wurtzite gallium nitride in P6$_3$mc, $\mathrm{Na_{Ga}}$, C3v-symmetric defect, net charge +1 by DFT-r2SCAN (remark: the ground state's spin is unsure) -> ⟨d(Na–N)⟩ over 4 N neighbors of the defect Na 2.218 Å, net spin magnetic moment 3 μB